First-principles data

We ran RPBE//rev-vdW-DF2 on the reaction Ru(hfac)2(CO)2* → Ru(hfac)2(CO)* + CO* on Ru(0001) precovered with 3.8 CO per nm² (1.59 nm² cell, hfac: hexafluoroacetylacetonate) (remark: any barrier to entering the layer is left out) and found that its energy of the transition state relative to the gas-phase reactant is 1.71 eV.

We ran RPBE//rev-vdW-DF2 on the loss of one I atom from adsorbed Al(CH₃)I₂ to the Mo(110) surface, leaving Al(CH₃)I* and I* and found that its energy of the transition state relative to the gas-phase reactant is -2.59 eV.

When (CH₃)₂NNH₂* dissociation into N(CH₃)₂* and NH₂* on Ir(111) with 2.9 preadsorbed CH₂CHCH₂ per nm² (A = 1.03 nm²) is calculated with RPBE//rev-vdW-DF2 (remark: the layer rearranges into a higher form than its reference, and a lower one may exist; any barrier to entering the layer is left out), the energy of the transition state relative to the gas-phase reactant is 1.27 eV.

When the reaction HI* → H* + I* on Rh(111) precovered with 1.9 (MeCp) per nm² (A = 1.57 nm²) is calculated with RPBE//rev-vdW-DF2 (remark: any barrier to entering the layer is left out; the saddle is mainly another motion than the bond's breaking), the energy of the transition state relative to the gas-phase reactant is 0.16 eV.